DFT results

Cr23C6-type Fe23B6 in Fm-3m was studied in SevenNet-0 (machine-learned potential), where its ΔH_f equals -0.24 eV/atom.